First-principles data

YAgSi [P-62m], r2SCAN structure / r2SCAN meta-GGA / Sharvin conductance per unit area through the (0001) plane: 0.101 ×10¹⁵ S/m² / Sharvin conductance per unit area through the (10$\bar{1}$0) plane: 0.0563 ×10¹⁵ S/m² / Sharvin conductance per unit area through the (11$\bar{2}$0) plane: 0.0554 ×10¹⁵ S/m² / Sharvin conductance per unit area through the (10$\bar{1}$1) plane: 0.0921 ×10¹⁵ S/m²
SrTiO$_{3}$ (perovskite, 4 f.u. cell, 1 Zn in place of Ti, 2 La in place of Sr), lowest-energy config. found, stress = 0, SG P1, pseudocubic a ≤ b ≤ c / r2SCAN+rVV10 (remark: not checked against measurements; the cell is polar, so this may be a frozen ferroelectric's response; omits the quantum motion that keeps real SrTiO3 non-polar; includes local shifts around the defects) / ionic polarisation using formal charges: 11.9 μC cm⁻²
CH$_{3}$N(C)CH$_{2}$* + O* → CH$_{3}$N(C)CH* + OH* on Ru(0001) / harmonic transition-state theory on r2SCAN+rVV10//rev-vdW-DF2 (remark: the same calculation in rev-vdW-DF2 missed its lab check on barriers) / common logarithm of the rate constant of the forward reaction in s⁻¹ per site, at 200 °C and unit coverages: -3.6 / common logarithm of the rate constant of the forward reaction in s⁻¹ per site, at 300 °C and unit coverages: -0.7 / common logarithm of the rate constant of the forward reaction in s⁻¹ per site, at 400 °C and unit coverages: 1.4 / log10 of the site-normalized backward rate constant in s⁻¹ at unit coverages, 300 °C: 4.3
stack of orthorhombic HfO2(100) on amorphous Al2O3, interface index 2 / r2SCAN meta-GGA (remark: one small model of the interface; the same calculation in HSE06 missed its lab check) / valence band offset (VBM of orthorhombic HfO2 less that of amorphous Al2O3): -0.54 eV / conduction band offset (CBM of amorphous Al2O3 less that of orthorhombic HfO2): 0.03 eV
amorphous indium gallium zinc oxide with an atomic ratio of In:Ga:Zn = 2:1:1, O atom (bonded to 3 In and 1 Zn; 2.66 Å from the defect) at interstitial H (charge -1; as H on metal; nearest metals In at 1.9 Å, In at 1.9 Å, In at 2.9 Å, Zn at 3.3 Å and Ga at 3.4 Å) / LAK on r2SCAN geometries (remark: such values missed their lab check; a learned potential made the glass; usually not the lowest form at this charge; the sign means little, as η is near 1) / oxygen-17 quadrupolar coupling C_Q: -2.51 MHz
the reaction Al(N(CH3)2)2* + CoCl2* → Al(N(CH3)2)2Cl* + CoCl* on Al/Co-terminated CoAl(110) / r2SCAN+rVV10//rev-vdW-DF2 (remark: the same calculation in rev-vdW-DF2 missed its lab check; the energy of spin polarization is rev-vdW-DF2's; may be too high, as its change with spin is borrowed; a lower minimum lies just before the saddle; the slab's lower magnetic state isn't used) / ΔE‡ from the separately adsorbed reactants: 0.62 eV
Ir(111)-(2×2) with 0.25 ML of O in fcc sites, C atom (in C2H3O; bonded to O and C, and to O of the surface) of reacted acetic acid (split into C2H3O (on Ir and O) and OH (on Ir)), adsorbate coverage of 0.98 per nm² / RPBE ΔSCF on r2SCAN+rVV10 geometries (remark: not checked against measurements; other products may be lower) / vacuum-referenced C 1s binding-energy shift (work function of the adsorbate-free surface added) vs. gas-phase AcOH (C bonded to 2 O and C): -2.61 eV
surface ring cyclo[C(CH$_{3}$)(SiH)CHCHCHCH] on Si-terminated PtSi(011) (in the setting with b < a < c) / r2SCAN+rVV10//rev-vdW-DF2 (remark: the same calculation in rev-vdW-DF2 missed its lab check) / formation energy w.r.t. CH$_{4}$(g) + SiH$_{4}$(g) + H$_{2}$(g): 5.29 eV
Ge-doped o-ZrO$_{2}$ (Pca2₁) at 6.25% of the cation sites, with the dopants layered in successive adjacent cation planes perpendicular to b, zero stress, Zr$_{30}$Ge$_{2}$O$_{64}$ supercell, homogeneous switching with the polar and spacer layers exchanging roles / DFT (PBEsol) (remark: the same calculation in r2SCAN+rVV10 missed its lab check; real films switch at far lower fields) / E$_{c}$ (intrinsic, max. path slope, forward): 7.6 MV/cm / backward-switching intrinsic E$_{c}$, from the steepest gradient of the energy–polarization path: 7.7 MV/cm
the reaction Mo(C2H4)I3* → MoI3* + C2H4* on Mo(110) / harmonic transition-state theory on RPBE//rev-vdW-DF2 (remark: a bond is so stretched that an adsorbate may be little more than its pieces; the barrier may be far too high, as the path may not begin at the reactant's lowest pose; only an estimate, as no saddle converged) / log10 of the site-normalized backward rate constant in s⁻¹ at unit coverages, 300 °C: 4.8
H-covered Si(001)-2×1, strained by −3.0% in its plane, reaction H* + H* → H2(g) (recombinative desorption) at neighbouring atoms of two dimers in one row (Si-H and Si-H), A = 2.22 nm² per surface cell / ωB97M-V//r2SCAN+rVV10 (remark: not checked against measurements) / ΔE$_{rxn}$ (separated products): 2.76 eV / pre-desorption reaction energy (to adsorbed products): 2.71 eV / desorption energy of the gaseous product: 0.05 eV
orthorhombic nickel monosilicide [Pnma, No. 62], MnP-type cell with c > a > b, [100] shear loading on (010), otherwise stress-free / r2SCAN meta-GGA / effective elastic constant of the slowest sound wave at shear strain γ = 14%: 27.3 GPa
B2 YAg, r2SCAN-relaxed structure / LAK + Boltzmann transport with a constant relaxation time (remark: the same calculation in r2SCAN missed its lab check on Hall coefficients for a constant mean free path) / ordinary Hall coefficient R$_{0}$ in the weak-field limit at 295 K (negative for electron-like carriers): 0.819 ×10⁻¹⁰ m³/C
LiNbO3-type lithium metatantalate, Ga replacing Li / DD-RSH-CAM / nearest-neighbour Ga–O distance, charge state +2: 1.94 Å / magnitude of the Ga displacement from its lattice site for defect charge +2: 0.14 Å / nearest-neighbour Ga–O distance, charge state 0: 2.25 Å / magnitude of the Ga displacement from its lattice site for defect charge 0: 0.41 Å
exchange reaction WCl$_{6}$(g) + AlH$_{3}$(g) → WHCl$_{5}$(g) + AlH$_{2}$Cl(g) / PBE0-D3(BJ)//ωB97X-D3(BJ) (remark: not checked against measurements) / ΔH of reaction at 298 K: -78.8 kJ mol⁻¹
V_S near the interface of amorphous SiO$_{2}$ deposited on monolayer MoS$_{2}$, depth 1.5 Å in the MoS$_{2}$ monolayer from interface 2, 3 Mo neighbours / HSE06+D3(BJ) (remark: one site in one model; one charge is only metastable; the defect moves or rebonds away from this site; includes a wider rearrangement of the stack; not converged with the cell's size; this method missed its lab check) / E$_{t}$ − E$_{V}$ (+2/+1, ML MoS$_{2}$): -0.14 eV / transition level below conduction band of monolayer MoS2 (+2/+1): 2.26 eV / thermodynamic transition level ε(+2/+1) relative to the valence band maximum of amorphous SiO$_{2}$: 2.64 eV / (+2/+1) charge transition level below the CBM of amorphous SiO$_{2}$: 4.83 eV